{"compound": "monoclinic HfO2", "system": "W-vacancy pair (WHf–VO), O site with 4 Hf ligands, mean bond length 2.20 Å, net spin moment 2 μB when the charge is +2 and 1 μB when it is +1, metastable geometry at charge +2", "method": "r2SCAN + one-dimensional multiphonon theory with HSE06 coupling", "remark": "the host also self-traps holes; such values missed their lab check badly, and real capture can be far faster", "direct multiphonon capture cross-section at 300 K (hole capture at charge +1) [cm²]": 1.4e-23}
{"compound": "α-cristobalite SiO2(101) with 4.9 single silanols per nm²", "system": "band of the antisymmetric C-H stretch of CH3 bonded to Si (6 modes per cell) at the reacting site before the step O-SiMe3* + ZnEt2 → O-ZnEt* + SiMe3Et (earlier: SiMe3(NMe2) binds at O-H and loses NMe2 as HNMe2), 1.6 nm² cell", "method": "rev-vdW-DF2", "remark": "such values missed their lab check in r2SCAN+rVV10", "harmonic wavenumber (intensity-weighted mean) [cm-1]": 3010}